## KAlF4 in P4/mbm, neutral interstitial F, relative to the pure elements, supercell of 24 atoms
PBE+D3 results
remark: doubtful: it includes the strain energy of another functional's geometry
ΔEf: 1.3 eV

## ZnSiO3 in Cm, neutral O monovacancy (site 4 of 6), relative to the pure elements, supercell of 40 atoms
GGA-PBE results
remark: doubtful: the cells may differ in a second way, such as a distortion that only some of them made, so their differences needn't come from the stated change
ΔEf: 5.2 eV

## Ba2PbTiO6 in P4mm, neutral O monovacancy (6-fold site), relative to the pure elements, supercell of 40 atoms
GGA-PBEsol results
remark: doubtful: it includes the strain energy of another functional's geometry
ΔEf: 2.0 eV

## ScGa2AlO6 in R3, neutral antisite Al on the Sc sublattice, relative to the pure elements, supercell of 40 atoms
MACE-MPA-0 (machine-learned potential) results
ΔEf: 1.2 eV

## alpha-VSO5 in P4/n, neutral H interstitial, 28-atom cell, from the pure elements
GGA-PBEsol results
ΔEf: -0.1 eV

## CoNi2Si6 in C2/m, neutral antisite Si on the Co sublattice, relative to the pure elements, supercell of 36 atoms
WC results
remark: doubtful: it includes the strain energy of another functional's geometry
ΔEf: 4.1 eV

## B1 ScN, neutral interstitial H, scandium-rich, 32 atoms/cell
LDA results
remark: doubtful: it includes the strain energy of another functional's geometry
ΔEf: 0.4 eV

## InSb3Se3Te3 in P1, neutral Se-on-Sb antisite (site 3 of 3), 30-atom cell, from the pure elements
PBE+D3 results
ΔEf: 1.1 eV

## BiTeI in P3m1, neutral interstitial H, relative to the pure elements, supercell of 27 atoms
PBE+D3(BJ) results
remark: doubtful
ΔEf: 1.1 eV

## GaAl3As4 in P1, neutral Ga vacancy, 32-atom cell, from the pure elements
revPBE results
remark: doubtful: it includes the strain energy of another functional's geometry
ΔEf: 3.3 eV

## K4NaCl5 in I4/m, neutral H interstitial, 30-atom cell, from the pure elements
RPBE results
remark: doubtful: it includes the strain energy of another functional's geometry
ΔEf: 2.6 eV

## ZnSnN2 in P-6m2, neutral antisite Zn on the Sn sublattice, relative to the pure elements, supercell of 32 atoms
MACE-MPA-0 (machine-learned potential) results
ΔEf: 0.0 eV

## In4PAs3 in I-42m, neutral As monovacancy (site 2 of 2), relative to the pure elements, supercell of 32 atoms
GGA-PBEsol results
remark: doubtful: it includes the strain energy of another functional's geometry
ΔEf: 2.6 eV

## LiNiP2O7 in C2, neutral antisite Li on the P sublattice, relative to the pure elements, supercell of 33 atoms
r²SCAN results
ΔEf: 8.4 eV

## HfZrO4 in P-4m2, neutral Zr interstitial, under -1% of biaxial strain in the (001) plane, 24-atom cell, from the pure elements
MACE-MPA-0 (machine-learned potential) results
ΔEf: 5.5 eV

## AlSb in P1, neutral Sb monovacancy (site 5 of 5), antimony-rich, 30 atoms/cell
GGA-PBE results
remark: doubtful: it includes the strain energy of another functional's geometry
ΔEf: 1.2 eV

## MgZn2S2Se in P3m1, neutral interstitial Mg, relative to the pure elements, supercell of 24 atoms
GGA-PBE results
ΔEf: 2.0 eV

## YSc2N3 in Pmmm, neutral antisite Sc on the Y sublattice, relative to the pure elements, supercell of 24 atoms
LDA results
remark: doubtful: it includes the strain energy of another functional's geometry
ΔEf: -0.6 eV

## Si3CGe2 in I-4m2, neutral Si vacancy (next to 2 Ge and 2 Si), 30-atom cell, from the pure elements
PET-MAD-S 1.6 (machine-learned potential) results
ΔEf: 1.6 eV

## Ta2AgAl5 in P4/mmm, neutral Ag monovacancy, relative to the pure elements, supercell of 32 atoms
GGA-PBE results
ΔEf: 0.7 eV

## Sc2InGaO6 in P-3m1, neutral O vacancy (next to 3 Ga and 1 Sc), 30-atom cell, from the pure elements
GGA-PBE results
remark: doubtful: it includes the strain energy of another functional's geometry
ΔEf: 3.9 eV

## HfZrTi2O8 in Pm, neutral antisite Hf on the Ti sublattice (site 1 of 2), relative to the pure elements, supercell of 24 atoms
MACE-MPA-0+D3(BJ) (machine-learned potential) results
ΔEf: -1.2 eV

## GeBi2Sb2Te7 in P3m1, neutral Bi-on-Sb antisite (site 1 of 2), 36-atom cell, from the pure elements
LDA results
ΔEf: -0.2 eV

## InGaAl2N4 in Pmm2, neutral Ga monovacancy, relative to the pure elements, supercell of 32 atoms
GGA-PBE results
remark: doubtful: it includes the strain energy of another functional's geometry
ΔEf: 6.9 eV

## gray As in R-3m, neutral As interstitial, 32-atom cell, from the pure elements
GGA-PBE results
ΔEf: 2.7 eV

## WRuIr2O8 in Cmmm, neutral Ir monovacancy, relative to the pure elements, supercell of 24 atoms
GGA-PBE results
ΔEf: 0.5 eV

## C15 Laves phase BaPd2, neutral interstitial N, palladium-rich, 24 atoms/cell
PET-OMat-S (machine-learned potential) results
ΔEf: 0.6 eV

## SnGe4Te5 in Cm, neutral antisite Sn on the Ge sublattice (site 2 of 4), relative to the pure elements, supercell of 30 atoms
PET-OMat-S (machine-learned potential) results
ΔEf: -0.3 eV

## HfSnSi2O8 in I-4m2, neutral antisite Sn on the Si sublattice (site 2 of 2), relative to the pure elements, supercell of 36 atoms
GGA-PBE results
ΔEf: 5.9 eV

## Si5GeN8 in Pm, neutral interstitial Ge, relative to the pure elements, supercell of 28 atoms
MACE-MPA-0 (machine-learned potential) results
ΔEf: 4.1 eV

## SrHfRu2Si2 in P4mm, neutral antisite Si on the Ru sublattice, relative to the pure elements, supercell of 24 atoms
GGA-PBEsol results
remark: doubtful: it includes the strain energy of another functional's geometry
ΔEf: 1.4 eV

## B27 TiSi, neutral interstitial B, silicon-rich, 32 atoms/cell
PET-MAD-S 1.6 (machine-learned potential) results
ΔEf: 1.2 eV